Simulation summary

[r²SCAN] Be/CdS (10-10) interface: γ_int = 0.52 J/m²
[r2SCAN+rVV10] P-3m1 Ge2Sb2Te5(0001) on Fm-3m BaF2(111): interface separation energy = 0.30 J/m², d_min (film–substrate) = 3.50 Å, interface dipole Δ = 0.09 eV